## clean W(110) single-crystal surface, ordered monolayer of the alcohol C4H10O (R-OH → RO* + ½ H2, R = butyl), molecular coverage 4.04 nm⁻², 2 per periodic cell
optB88-vdW on rev-vdW-DF2 geometries results
remark: not checked against measurements
energy of reaction per attached molecule starting from the unfunctionalised substrate and the gas (negative if downhill): -1.98 eV

## clean Mo(110) single-crystal surface, ordered monolayer of the alkyne C8H6 (R-C≡CH → RCC* + ½ H2, R = phenyl), molecular coverage 4.77 nm⁻², 2 per periodic cell
rev-vdW-DF2 results
remark: not checked against measurements
energy of reaction per attached molecule starting from the unfunctionalised substrate and the gas (negative if downhill): -3.65 eV
areal reaction energy ΔE/A (uncoated surface and gas as reference, ΔE < 0 favorable): -17.4 eV/nm²
work function Φ of the uncoated substrate: 4.82 eV

## clean Cu(100) single-crystal surface, ordered monolayer of the phosphonic acid C18H39O3P (R-PO(OH)2 → RPO3* + H2, R = octadecyl), molecular coverage 3.94 nm⁻², 1 per periodic cell
BEEF-vdW on rev-vdW-DF2 geometries results
remark: not checked against measurements
energy of reaction per attached molecule starting from the unfunctionalised substrate and the gas (negative if downhill): -2.08 eV
work function Φ of the uncoated substrate: 4.73 eV

## clean Ta(110) single-crystal surface, ordered monolayer of the carboxylic acid C13H26O2 (R-COOH → RCOO* + ½ H2, R = dodecyl), molecular coverage 3.72 nm⁻², 2 per periodic cell
BEEF-vdW on rev-vdW-DF2 geometries results
remark: not checked against measurements; a carboxylate has bent over, and binds through its carbon too
energy of reaction per attached molecule starting from the unfunctionalised substrate and the gas (negative if downhill): -3.67 eV

## bare Cu2O(111), ordered monolayer of the phosphonic acid C11H26NO3P (R-PO(OH)2 → RPO3H* + H*, R = 11-aminoundecyl, H* on a surface anion), 4.84 molecules per nm², 3 per cell
rev-vdW-DF2 results
remark: not checked against measurements; a non-stoichiometric surface may be more stable; not every molecule is bonded to the surface; protons moved, so the layer isn't quite the equation's product; includes a rearrangement of the surface
energy of reaction per attached molecule starting from the unfunctionalised substrate and the gas (negative if downhill): -2.87 eV
areal reaction energy ΔE/A (uncoated surface and gas as reference, ΔE < 0 favorable): -13.9 eV/nm²

## clean Ru(0001) single-crystal surface, ordered monolayer of the carboxylic acid C13H26O2 (R-COOH → RCOO* + ½ H2, R = dodecyl), molecular coverage 4.54 nm⁻², 2 per periodic cell
r²SCAN+rVV10 on rev-vdW-DF2 geometries results
remark: not checked against measurements
energy of reaction per attached molecule starting from the unfunctionalised substrate and the gas (negative if downhill): -2.52 eV
work function Φ of the uncoated substrate: 5.16 eV

## Si(111) with a full monolayer of atomic H in atop positions, ordered monolayer of the alkene C10H20 (Si-H* + R-CH=CH2 → Si-CH2CH2R*, R = octyl), molecular coverage 3.13 nm⁻², 2 per periodic cell
BEEF-vdW on rev-vdW-DF2 geometries results
remark: not checked against measurements
energy of reaction per attached molecule starting from the unfunctionalised substrate and the gas (negative if downhill): -1.65 eV

## bare Co(0001), ordered monolayer of the phosphonic acid C8H19O3P (R-PO(OH)2 → RPO3H* + ½ H2, R = octyl), 4.76 molecules per nm², 1 per cell
r²SCAN+rVV10 on rev-vdW-DF2 geometries results
remark: not checked against measurements
energy of reaction per attached molecule starting from the unfunctionalised substrate and the gas (negative if downhill): -2.48 eV
work function Φ of the uncoated substrate: 5.12 eV